Computed values

Crystal  Symmetry  Case  Theory  Result
CaNiC  P42/mmc  -  WC  DOS near EF (about ±0.2 eV) 0.415 states/eV per atom
Hg3Te2F2  I213  -  vdW-DF-cx  ΔEf -0.8 eV per atom
CdGaSbSe  R3m  on the lattice of CdGaAsSe  DFT-PBEsol  calculated bandgap 0.4 eV
InAl₂GaPSb₃  Cm  -  DFT-r2SCAN  average distance from Ga to its 4 nearest neighbors 2.606 Å; average distance from Al to its 4 nearest neighbors 2.609 Å